Computed values

Task: estimate the r2SCAN (VASP) result for Cu replacing Al at the coherent twin interface with (111) twin plane in Al-Sc compound Al3Sc [Pm-3m] (twin and matrix are mirror images).
Answer: Bader charge on Cu at the site closest to the fault plane -1.1 e, distance from Cu on the site closest to the fault plane to its nearest Al neighbor 2.645 Å, off-site shift Δr(Cu) at the site closest to the fault 0.04 Å, Bader charge of Cu far from the fault -0.9 e, shortest Cu–Al bond length far from the fault 2.810 Å and off-center displacement of Cu far from the fault 0.02 Å

Task: estimate the TASK result for a vacant Si site near the interface between a SiO2 overlayer and Si0.75Ge0.25(110) constrained to the in-plane lattice of Si (2.9 angstroms inside the Si0.75Ge0.25 from interface 1) (remark: one site in one model; a metastable level in HSE06; the carrier is trapped on other atoms nearby; the same calculation in HSE06 missed its lab check).
Answer: defect transition level (-1/-2) above E_V of Si0.75Ge0.25 0.47 eV

Task: estimate the r2SCAN result for an O atom (bonded to 1 In, 1 Ga and 1 Zn; 2.90 Å from the defect) at interstitial H (charge +1; as a hydroxyl; nearest metals Ga at 2.4 Å, Ga at 2.6 Å, In at 2.8 Å, In at 3.1 Å and Zn at 3.3 Å) in low-density a-InGaZnO4 (ρ = 5.24 g/cm³) (remark: such values missed their lab check; a learned potential made the glass; includes a lasting rearrangement of the glass).
Answer: ¹⁷O C_Q 5.12 MHz and quadrupole asymmetry parameter η 0.24

Q: What does RPBE on r2SCAN geometries give for Os_{Ta} in tantalum carbide TaC [Fm-3m] (element-rich limits at μ_i = μ_i(pure element) or where a vacancy formation energy reaches zero, other compounds neglected) (remark: not checked against measurements)?
A: The Os impurity formation energy in the Ta-rich limit, referenced to bulk Os is 2.93 eV and the Os impurity formation energy in the C-rich limit, referenced to bulk Os is 2.51 eV.

Q: What does r2SCAN+rVV10 give for the reaction Se-Se + HCl → Se-Cl + H-Se of one molecule with one Se-Se bond in vitreous As2Se3 (representative site, Se–Se bond 2.33 Å, attacked Se bound to 1 Se and 1 As, leaving Se bound to 1 Se and 1 As at 108° to the bond) (remark: this method missed its lab check on reaction energies; a learned potential made the glass; includes a settling of the glass itself)?
A: The product-state energy with the free molecule plus empty glass as the zero of energy (negative = more stable) is 0.22 eV.

Task: estimate the rev-vdW-DF2 result for the band of the skeletal bend at N bonded to two C and Hf (mixed with the skeletal bend at Hf bonded to N and six O; the lower in wavenumber of 2 such; one mode per cell) at the reacting site after the step SiMe2(NMe2)2 → SiMe2(NMe2)* + NMe2* on (-111)-oriented monoclinic HfO2 with a bare surface (cell covering 1.3 square nanometres) (remark: such values missed their lab check in r2SCAN+rVV10; the product may have lower forms; less sure, as it couples to atoms that were held).
Answer: harmonic wavenumber 335 cm-1

Q: What does r2SCAN molecular dynamics give for the recoil ejection of MoCl from the surface of monolayer MoS2 with an areal density of 2.9 nm⁻² of Cl substituted on the S sublattice (Mo at z_top − 1.90 Å (z_top = highest atom), MoCl kicked as one unit along the outward normal with its shared ligands, bonded to the surface via 4 Mo-S, 1 Mo-Cl and 2 Cl-Mo, A = 1.40 nm², T = 0 K, 14.76 eV recoil, single trajectory, fragment = kicked atoms + ligands that went with them − any that came off)?
A: The peak retarding force on the leaving fragment is 9.28 eV/Å and the height gained by the departing fragment at the maximum pull-back force is 0.66 Å.

Q: What does optB86b-vdW on r2SCAN geometries give for Be_{Ru} in Ru [P6_3/mmc] (remark: not checked against measurements)?
A: The solution energy of Be relative to bulk Be is 0.54 eV.

Task: estimate the optB86b-vdW on r2SCAN geometries result for vacancy-assisted Hf migration in Ru-Ti compound RuTi [Pm-3m] (from substitutional Hf on the Ru sublattice plus an Ru vacancy, the most stable pair having Hf on an Ti site) (remark: the same calculation in r2SCAN missed its lab check; a structure wasn't relaxed in its final electronic state; may not be converged with the cell's size; an upper bound).
Answer: diffusion activation energy at constant vacancy concentration 3.63 eV

Q: What does PBEsol on HSE06 geometries give for Si on La's site next to Zr on La's site in hexagonal La2O3 [P-3m1] (charge +1, spin 1/2, about Cs symmetry, nucleus: O with 1 Si at 1.65 Å, 1 Zr at 2.45 Å and 2 La at 2.62 Å, 2.45 Å from the atom with the most spin) (remark: this charge is never the stable one)?
A: The ¹⁷O hyperfine coupling (A_xx + A_yy + A_zz)/3 is -15.1 MHz, the anisotropic ¹⁷O hyperfine coupling constant b (A∥ = a + 2b) is -0.96 MHz, the e²qQ/h for ¹⁷O is -2.77 MHz and the Voronoi spin population of the atom is 0.041 electrons.

Task: estimate the HSE06-D3(BJ) on r2SCAN+rVV10 geometries result for a PtSSe (S-Pt-Se from the bottom) on ZrS2 bilayer midway between AbC AcB and AbC BaC stacking (stacking notation starts at the bottom, capitals mark anions, common in-plane lattice imposed on the layers) (remark: not checked against measurements).
Answer: Δφ (electrostatic potential in vacuum, above minus below) 713.6 mV

Q: What does RPBE on rescaled rev-vdW-DF2 geometries give for Ga in place of one Si atom in the top plane of the Si/Ti-terminated Ti5Si3(0001) surface (remark: the same calculation in rev-vdW-DF2 missed its lab check on pure metals)?
A: The energy change on replacing one silicon atom with gallium drawn from gaseous GaH3 less 3/2 H2, the removed atom going to solid silicon is -0.45 eV and the segregation energy E_seg with respect to the same type of site at a depth of 5.1 Å (negative if this site is favoured) is -0.17 eV.

Q: What does r2SCAN give for an O atom (bonded to 4 In; 2.83 Å from the defect) at an O vacancy holding one H (charge -1; as H on metal; the missing O was bonded to 3 In and 1 Ga; nearest metals In at 1.8 Å, Ga at 1.9 Å, In at 2.4 Å, In at 2.8 Å and In at 3.4 Å) in a-InGaZnO (In:Ga:Zn = 10:1:1) (remark: not checked against measurements; a learned potential made the glass; it may ionize in a larger cell; metals trap two of the electrons, and in HSE06 such forms are almost never as stable as charge +1; without the cell's charged background, about 0.2 eV higher per unit of positive charge; with the core hole its sign may differ)?
A: The initial-state O 1s core-level shift (CLS) from the mean O binding energy in the defect-free film is 0.22 eV and the O 1s binding energy shift in the initial-state approximation, relative to the same atom without the defect is -0.03 eV.

Q: What does ωB97M-V/SMD//B3LYP-D4 give for the second transition state in the aqueous oxidation of the Ge-Si bond of GeH2(OH)-SiH3 (a cluster model of SiGe) by H2O2 with F⁻ (3 further explicit waters, etchant at 1 mol/L, its parts already together, multistep oxidation; at this point: Ge-O forms, Ge-Si breaks and O-O breaks)?
A: The Ge-Si Wiberg bond order (bond to the leaving group) is 0.56, the IAO charge on the central Ge atom is 0.46 e, the leaving-silicon IAO charge is 0.77 e and the Ge-O WBO (bond being formed) is 0.14.

Task: estimate the RPBE//rev-vdW-DF2 result for hfac adsorbed on Al-terminated θ-CuAl2(001) precovered with 8.2 F per nm² (1.83 nm² cell, hfac: hexafluoroacetylacetonate) (remark: the same calculation in rev-vdW-DF2 missed its lab check on clean surfaces; the surface itself rearranges; the layer rearranges into a lower form than its reference; an adsorbed state may be short-lived; may include a further rebuilding of the surface).
Answer: reaction energy of formation from gaseous H2O, CH4, HF and H2 10.32 eV and change in E_ads with respect to the pristine surface (positive = less strongly bound) 0.93 eV

Q: What does ωB97M-V//ωB97X-D3(BJ) give for the reactant complex of the gas-phase abstraction TaH3Cp2 + CH3 → TaH2Cp2 + CH4 (S = 1/2) (remark: not checked against measurements; strong spin-orbit coupling is left out)?
A: The enthalpy relative to the separated reactants at 298 K is -6.3 kJ/mol.

Q: What does HSE06-D3(BJ)//r2SCAN+rVV10 with a CCSD(T) cluster correction give for the etch step (*Si)SiCl3 + H(g) → *Si• + SiHCl3(g) (H• breaking the last Si-Si back bond; once the site has reacted with 2 Cl2) on Cl-terminated Si0.5Ge0.5(100)-(2×1) surface with one Cl per dimer atom (Si site starting with three Si–Cl bonds (2.05, 2.06, 2.06 Å) and one Si–Si bond (2.46 Å), 1.22 nm² periodic cell) (remark: not checked against measurements; includes the strain of a crowded layer; one random arrangement of the alloy)?
A: The adsorption energy before reaction (negative if bound) is -0.01 eV.

Q: What does PBEsol on HSE06 geometries give for interstitial H (charge 0; spin moment 1 μB; 2.1 Å into the 4H-SiC from the interface at the C face (000-1) of 4H-SiC; nearest its centre are H at 0.0 Å, C at 1.1 Å and C at 1.9 Å) in a stack of nitrided SiO2 film on the polar 4H-SiC surfaces (remark: atoms' shifts narrowly missed their lab check; one small model of the interface)?
A: The C 1s ΔBE due to the defect (initial state, single atom, r = 1.1 Å from the defect centre) is -2.03 eV, the C 1s ΔBE due to the defect (initial state, single atom, r = 1.9 Å from the defect centre) is 0.19 eV, the defect-induced chemical shift of the silicon 2p binding energy (initial state, one atom, 3rd highest value among 3 environments at 2.2 Å from the defect centre) is -0.10 eV, the initial-state Si 2p BE shift due to the defect for the atom with the 2nd highest of 3 distinct values 2.2 Å from its center is 0.02 eV, the defect-induced initial-state Si 2p binding-energy shift for one atom 2.2 Å from the defect center (highest value among 3 site types at that distance) is 0.13 eV and the initial-state C 1s BE shift due to the defect for the atom with the lower of 2 distinct values 2.4 Å from its center is -0.24 eV.

Q: What does rev-vdW-DF2 give for Hf(NMe2)4 adsorbed on bare Ag(111) (coverage 0.87 per nm², intact) (remark: the same calculation in r2SCAN+rVV10 missed its lab check)?
A: The adsorption energy (negative if bound) is -1.13 eV.

Task: estimate the r2SCAN result for As solute atom at the [1-10]-axis Σ3 symmetric tilt CSL boundary on the (112) plane of bcc Mo (area per solute atom of 0.73 nm²) (remark: only its sign was checked against measurements).
Answer: Rice-Wang ΔW_sep per solute, most favorable free-surface site on either side of the fracture (< 0 embrittling) -2.46 eV and ΔW_sep per unit area with the solute on its preferred fracture surface, at the most stable site -0.54 J/m^2

Task: estimate the PBEsol ΔSCF on r2SCAN geometries result for Sc_{Ti} in rutile (TiO2) (charge -1, atom: Ti with 6 O at 1.90 to 2.00 Å, 3.0 Å from the defect) (remark: such values missed their lab check, which had only other elements).
Answer: Ti 2p XPS chemical shift relative to the defect-free host -0.13 eV

Q: What does LDA on rescaled PBEsol geometries give for the [0-11]-oriented step edge, as found on vicinal surfaces inclined toward (100), on the (211) face of W [Im-3m] (vicinal model: unreconstructed (833), single-height steps, terrace width = 10.0 Å) (remark: such dipoles came out smaller than the few measured ones)?
A: The step dipole per period along the edge (positive values lower the work function) is 0.180 D.

Q: What does r2SCAN give for Hf0.5Zr0.5O2:Sr (Pca2₁, 3.12% cation-site substitution, 1.56% of O sites vacant for charge balance) (film constrained in plane to the (111) net of the polar phase, biaxially strained by -1%, own lowest-energy orientation, alloy modeled by one Zr16Hf15SrO63 SQS) (remark: not checked against measurements)?
A: The energy above the polar Pca2_1 film is 0.0 meV per formula unit.

Task: estimate the RPBE//rev-vdW-DF2 result for the reaction MoH2Cp2* + H* → MoHCp2* + H2* on Mo/N-terminated β-Mo2N(001) (remark: an adsorbate's ring lies on the surface, and has nearly left its metal; only an estimate, as no saddle converged).
Answer: energy barrier measured from the isolated adsorbed reactants 2.24 eV

Task: estimate the LAK on r2SCAN geometries result for an O atom (bonded to 4 In; 3.46 Å from the defect) at an O vacancy (charge +2; the missing O was bonded to 2 In and 2 Ga; nearest metals Ga at 2.0 Å, Ga at 2.1 Å, In at 2.6 Å, In at 2.7 Å and In at 3.6 Å) in indium gallium oxide (amorphous, 3 In per 1 Ga) (remark: such values missed their lab check; a learned potential made the glass).
Answer: ¹⁷O C_Q -1.54 MHz

Q: What does LAK on r2SCAN geometries give for a Ga atom (bonded to 4 O; 3.24 Å from the defect) at an O vacancy holding two H (charge +2; as one H on metal and a hydroxyl; the missing O was bonded to 1 In and 2 Ga; nearest metals Ga at 1.8 Å, In at 2.2 Å, Ga at 2.5 Å, Ga at 3.4 Å and Ga at 3.8 Å) in a-InGaZnO (In:Ga:Zn = 2:3:1) (remark: such values missed their lab check; a learned potential made the glass)?
A: The ⁷¹Ga quadrupole coupling constant (C_Q) is 7.2 MHz.

Q: What does r2SCAN+rVV10 give for the reaction HCl(g) → HCl(surface, split or whole) on H-terminated Ge(111) (one H per top Ge atom) with 3.2 HCl per nm² adsorbed (simulation cell with a 1.25 nm² cross-section parallel to the surface) (remark: this method missed its lab check on metals; a rebuilt layer, which a real surface needn't reach)?
A: The average reaction energy from zero to this coverage is -0.28 eV and the avg. reaction energy, initial coverage 2.4 nm⁻², final coverage as stated is -0.35 eV.

Task: estimate the r2SCAN+rVV10 result for one He atom in vitreous GeO2 (at one cell's bottleneck, in a ring of 6 Ge and 6 O atoms, centred 2.1 Å from the nearest atom of the undisturbed glass, closest contact He to O 2.43 Å, at the transition state) (remark: a learned potential made the glass).
Answer: highest harmonic frequency from the guest-only partial Hessian 380 cm-1 and 2nd largest harmonic wavenumber of the guest species with the host immobilized 200 cm-1

Task: estimate the rev-vdW-DF2//r2SCAN+rVV10 result for the etch step (*O)3SiF + HF(g) + HF(g) → (*O)2SiF2 + *OH + HF(g) (HF breaking the Si-O back bond, with a second HF as the proton's relay) on low-cristobalite SiO2(101) with 4.9 NH2 per square nanometre (computational cell spanning 1.63 nm² in the surface plane) (remark: not checked against measurements; a better way to the gas may need less; the surface is metastable, as it has a lower form).
Answer: E_des of the gaseous product 0.57 eV

Task: estimate the r2SCAN+rVV10 result for polar orthorhombic (Pca21) ZrO2 with Ba on 3.12% of the cation sites and Mo on 3.12% of the cation sites (zero external stress, single Zr30BaMoO64 SQS cell, lowest-lying free (unconstrained) switching path found, 32-f.u. cell) (remark: not checked against measurements).
Answer: switching barrier E_b 12.7 meV per formula unit

Task: estimate the HSE06 on r2SCAN geometries result for an O atom (of a hydroxyl; neighbours Zn at 2.06 Å (which has 5 O), Zn at 2.08 Å (4 O), Ga at 2.09 Å (5 O); H at 0.974 Å; 0.97 Å from the defect) at interstitial H (charge -1; as a hydroxyl; nearest metals Zn at 2.5 Å, Ga at 2.6 Å, Ga at 2.6 Å, Zn at 2.7 Å and Zn at 2.9 Å) in gallium zinc oxide (amorphous, 1 Ga per 1 Zn) (remark: such values missed their lab check; a learned potential made the glass; metals trap two of the electrons).
Answer: ¹⁷O C_Q -5.86 MHz and quadrupole asymmetry parameter η 0.58

Q: What does ωB97M-V/SMD//B3LYP-D4 give for H3O⁺-assisted cleavage of the Si–O bond by HF in water for the SiH(GeH3)2-OH cluster model of SiGe (3 extra waters included explicitly, relative to the preassociated etchant at 1 M, direct path without adduct, other than the lowest found) (remark: this method missed its lab check)?
A: The maximum Gibbs energy rise from the reactants or any minimum to a later transition state at 25 °C is 44.2 kJ/mol.